Computed values

amorphous-phase SiO2, one HF molecule, lowest-energy interstitial site of one cell, centre 2.57 Å from the nearest pristine host atom, shortest contact with the host H···O 1.66 Å by r²SCAN+rVV10 (remark: not checked against measurements; a learned potential made the glass) -> solution energy E_sol (gas-phase reference, negative = bound) -0.53 eV, ZPE correction to E_sol 0.07 eV
TaC (tantalum carbide) (space group Fm-3m), substitutional Au on the C site (Au(C)), chemical potentials bounded by the elemental phases or spontaneous vacancy formation, competing compounds not considered by optB86b-vdW on r²SCAN geometries (remark: not checked against measurements) -> heat of solution of bulk gold at the Ta-rich limit 4.75 eV, heat of solution of bulk gold at the C-rich limit 5.35 eV
Ta2N (space group P-31m), Au on N's site, the lowest of the inequivalent sites, rich limits set by the pure elements or spontaneous vacancies, ignoring other compounds by DFT-r2SCAN (remark: not checked against measurements) -> heat of solution of bulk gold at the Ta-rich limit 5.78 eV, heat of solution of bulk gold at the N-rich limit 8.87 eV
an extra Na atom in amorphous SrTiO3, charge +1, Fermi level at mid-gap, mean over cells' lowest sites by PBEsol on r²SCAN geometries (remark: not checked against measurements; a learned potential made the glass) -> solution energy relative to bulk Na -1.60 eV, insertion energy relative to an isolated Na atom -2.75 eV
amorphous-phase Al2O3, one He atom, lowest-energy interstitial site of one cell, centre 2.5 Å from the nearest pristine host atom, shortest contact with the host He···O 2.53 Å by PBE0-D3(BJ) on r²SCAN+rVV10 geometries (remark: not checked against measurements; a learned potential made the glass) -> solution energy E_sol (gas-phase reference, negative = bound) 0.15 eV
fluorinated silicate glass (SiOF) containing 7 at.% F (Si36F8O68 cell), one HCl molecule, lowest-energy interstitial site of one cell, centre 3.23 Å from the nearest pristine host atom, shortest contact with the host H···F 2.10 Å by rev-vdW-DF2 on r²SCAN+rVV10 geometries (remark: not checked against measurements; the glass is a bond-switching model) -> solution energy E_sol (gas-phase reference, negative = bound) -0.41 eV
Rh (space group Fm-3m), S trapped at a vacancy, S next to 8 Rh, including the vacancy's formation, S taken from H2S with release of H2 by PBEsol on rescaled r²SCAN geometries (remark: not checked against measurements) -> heat of solution without zero-point correction 1.17 eV, dissolution energy with r2SCAN zero-point correction 1.07 eV
Ta2AlC (space group P6_3/mmc), substitutional Co on the Al site (Co(Al)) by DFT-r2SCAN (remark: not checked against measurements) -> E_sol(Co), μ_Co = E_bulk(Co), μ_Al = E_bulk(Al) 1.07 eV
CuAl2 (space group I4/mcm), Mn on Al's site, rich limits set by the pure elements or spontaneous vacancies, ignoring other compounds by DFT-r2SCAN (remark: not checked against measurements) -> heat of solution of bulk manganese at the Cu-rich limit -0.14 eV, heat of solution of bulk manganese at the Al-rich limit 0.10 eV
TiAlN2 (space group I4_1/amd), substitutional Au on the Ti site (Au(Ti)), ordered alloy by DFT-r2SCAN (remark: not checked against measurements) -> E_sol(Au), μ_Au = E_bulk(Au), μ_Ti = E_bulk(Ti) 8.34 eV
amorphous-phase Zr2Al2O7, one H2O molecule, lowest-energy interstitial site of one cell, centre 2.08 Å from the nearest pristine host atom, shortest contact with the host H···O 1.44 Å by PBE0-D3(BJ) on r²SCAN+rVV10 geometries (remark: not checked against measurements; a learned potential made the glass; for the intact gas, which may also react with the glass) -> solution energy E_sol (gas-phase reference, negative = bound) -0.88 eV
ZrN (zirconium nitride) (space group Fm-3m), Sn interstitial (Sn(i)) by RPBE on r²SCAN geometries (remark: not checked against measurements; it pushes an atom of N off its site) -> solution energy of Sn relative to bulk Sn 11.83 eV